{"compound": "gas-phase dissociation Ge(OMe)2⁻ → Ge(OMe) + OCH3⁻", "method": "ωB97M-V//ωB97X-D3(BJ)", "remark": "not checked against measurements", "dissociation energy at 0 K [eV]": 2.65}
{"compound": "the gas-phase dissociation Te(iPr)Cl⁻ → Te(iPr)⁻ + Cl", "method": "ωB97M-V//ωB97X-D3(BJ)", "remark": "not checked against measurements", "dissociation energy at 0 K [eV]": 2.46}
{"compound": "gas-phase Cl-loss channel [PHCl]⁺ → [PH]⁺ + Cl", "method": "ωB97M-V//ωB97X-D3(BJ)", "remark": "not checked against measurements", "dissociation energy at 0 K [eV]": 4.41}
{"compound": "gas-phase dissociation GeMeI⁻ → GeI⁻ + CH3", "method": "ωB97M-V//ωB97X-D3(BJ)", "remark": "not checked against measurements", "dissociation energy at 0 K [eV]": 2.44}
{"compound": "gas-phase dissociation GeMe3(OAc)⁻ (in loosely held pieces) → GeMe2(OAc)⁻ + CH3", "method": "ωB97M-V//ωB97X-D3(BJ)", "remark": "not checked against measurements; the ion is at best metastable", "dissociation energy at 0 K [eV]": 0.80}
{"compound": "the gas-phase dissociation SnH2(NMe2)⁻ → SnH2 + NMe2⁻", "method": "ωB97M-V//ωB97X-D3(BJ)", "remark": "not checked against measurements", "dissociation energy at 0 K [eV]": 2.97}
{"compound": "gas-phase Al⁻ loss from Al(SH)⁻ with SH as the neutral fragment", "method": "ωB97M-V//ωB97X-D3(BJ)", "remark": "not checked against measurements; more diffuse functions might bind the anion more", "dissociation energy at 0 K [eV]": 3.82}
{"compound": "gas-phase dissociation AlH(OSiMe3)⁺ (rearranged) → Al(OSiMe3) + H⁺", "method": "ωB97M-V//ωB97X-D3(BJ)", "remark": "not checked against measurements", "dissociation energy at 0 K [eV]": 8.42}
{"compound": "gas-phase dissociation Fe(dmbd)(CO)2⁺ → Fe(dmbd)(CO)⁺ + CO", "system": "dmbd: 2,3-dimethylbutadiene", "method": "ωB97M-V//ωB97X-D3(BJ)", "remark": "not checked against measurements; a ground state's spin is unsure", "dissociation energy at 0 K [eV]": 0.78}
{"compound": "gas-phase dissociation PhEt⁺ → C8H9⁺ (SMILES C[CH]c1ccccc1) + H", "system": "parent molecule: ethylbenzene", "method": "ωB97M-V//ωB97X-D3(BJ)", "remark": "not checked against measurements", "dissociation energy at 0 K [eV]": 1.86}
{"compound": "bond cleavage in gaseous GeH2I⁻ yielding GeHI⁻ and a neutral H atom", "method": "ωB97M-V//ωB97X-D3(BJ)", "remark": "not checked against measurements", "dissociation energy at 0 K [eV]": 2.93}
{"compound": "bond cleavage in gaseous GaBr2I⁻ yielding GaBr2⁻ and a neutral I atom", "method": "ωB97M-V//ωB97X-D3(BJ)", "remark": "not checked against measurements", "dissociation energy at 0 K [eV]": 1.67}
{"compound": "gas-phase dissociation SeH(OEt)⁺ → SeH⁺ + OEt", "method": "ωB97M-V//ωB97X-D3(BJ)", "remark": "not checked against measurements; a structure keeps a stray imaginary mode; the ion is at best metastable", "dissociation energy at 0 K [eV]": 3.31}
{"compound": "reaction SiHClI⁺(g) → SiHCl(g) + I⁺(g)", "method": "ωB97M-V//ωB97X-D3(BJ)", "remark": "not checked against measurements", "dissociation energy at 0 K [eV]": 4.54}
{"compound": "the gas-phase dissociation AsH2I⁺ → AsHI⁺ + H", "method": "ωB97M-V//ωB97X-D3(BJ)", "remark": "not checked against measurements; the ion may have a lower form", "dissociation energy at 0 K [eV]": 2.10}
{"compound": "gas-phase dissociation In(OiPr)⁻ → In + OiPr⁻", "method": "ωB97M-V//ωB97X-D3(BJ)", "remark": "not checked against measurements", "dissociation energy at 0 K [eV]": 1.89}
{"compound": "the gas-phase dissociation BH2Me⁺ → BHMe + H⁺", "method": "ωB97M-V//ωB97X-D3(BJ)", "remark": "not checked against measurements", "dissociation energy at 0 K [eV]": 7.11}
{"compound": "gas-phase dissociation Ru(Me-amd)2(CO)2⁻ → Ru(Me-amd)(CO)2⁻ + Me-amd", "system": "Me-amd: N,N'-dimethylacetamidinato", "method": "ωB97M-V//ωB97X-D3(BJ)", "remark": "not checked against measurements", "dissociation energy at 0 K [eV]": 1.78}
{"compound": "breakup of the free negative ion VOF2⁻ into VF2 and O⁻ fragments", "method": "ωB97M-V//ωB97X-D3(BJ)", "remark": "not checked against measurements; unsure, as CCSD(T) disagrees", "dissociation energy at 0 K [eV]": 6.37}
{"compound": "the gas-phase dissociation EtCp⁺ → C7H8 (SMILES CCC1=CC=C[C]1) + H⁺", "system": "parent molecule: ethylcyclopentadienyl radical", "method": "ωB97M-V//ωB97X-D3(BJ)", "remark": "not checked against measurements; a ground state's spin is unsure", "dissociation energy at 0 K [eV]": 10.43}
{"compound": "gas-phase dissociation Al(iPr)Cl2⁻ → AlCl2⁻ + iPr", "method": "ωB97M-V//ωB97X-D3(BJ)", "remark": "not checked against measurements", "dissociation energy at 0 K [eV]": 1.56}
{"compound": "dissociation of OsI⁻ into Os⁻ and I in the gas phase", "method": "ωB97M-V//ωB97X-D3(BJ)", "remark": "not checked against measurements; includes a large, rough spin-orbit shift", "dissociation energy at 0 K [eV]": 3.36}
{"compound": "reaction TiCl2Br⁺(g) → TiClBr(g) + Cl⁺(g)", "method": "ωB97M-V//ωB97X-D3(BJ)", "remark": "not checked against measurements; unsure, as CCSD(T) disagrees", "dissociation energy at 0 K [eV]": 8.24}
{"compound": "gas-phase dissociation GeCl4(py)⁺ (in loosely held pieces) → GeCl3(py) + Cl⁺", "system": "py: pyridine", "method": "ωB97M-V//ωB97X-D3(BJ)", "remark": "not checked against measurements; DFT may falsely share the charge between the ion's pieces", "dissociation energy at 0 K [eV]": 7.38}
{"compound": "gas-phase dissociation SnF4(OMe2)⁺ (in loosely held pieces) → SnF4 + Me2O⁺", "method": "ωB97M-V//ωB97X-D3(BJ)", "remark": "not checked against measurements", "dissociation energy at 0 K [eV]": 0.27}
{"compound": "gas-phase dissociation SnH3(OMe)⁺ → SnH2(OMe) + H⁺", "method": "ωB97M-V//ωB97X-D3(BJ)", "remark": "not checked against measurements", "dissociation energy at 0 K [eV]": 7.45}
{"compound": "the gas-phase dissociation AlCl(NMe2)⁺ → Al(NMe2) + Cl⁺", "method": "ωB97M-V//ωB97X-D3(BJ)", "remark": "not checked against measurements", "dissociation energy at 0 K [eV]": 9.19}
{"compound": "breakup of the free negative ion TiCl(NH2)3⁻ into Ti(NH2)3 and Cl⁻ fragments", "method": "ωB97M-V//ωB97X-D3(BJ)", "remark": "not checked against measurements", "dissociation energy at 0 K [eV]": 1.76}
{"compound": "the gas-phase dissociation MoHCl⁺ (rearranged) → MoCl⁺ + H", "method": "ωB97M-V//ωB97X-D3(BJ)", "remark": "not checked against measurements", "dissociation energy at 0 K [eV]": 2.41}
{"compound": "bond cleavage in gaseous CI2⁻ yielding CI⁻ and a neutral I atom", "method": "ωB97M-V//ωB97X-D3(BJ)", "remark": "not checked against measurements", "dissociation energy at 0 K [eV]": 2.45}
{"compound": "loss of neutral Ru from gas-phase Ru(PH3)⁺ to give PH3⁺", "method": "ωB97M-V//ωB97X-D3(BJ)", "remark": "not checked against measurements; an atom's spin-orbit lowering may be too small", "dissociation energy at 0 K [eV]": 4.85}
{"compound": "gas-phase dissociation Mg(NH2)(OtBu)⁺ (rearranged) → Mg(OtBu)⁺ (rearranged) + NH2", "method": "ωB97M-V//ωB97X-D3(BJ)", "remark": "not checked against measurements", "dissociation energy at 0 K [eV]": 2.00}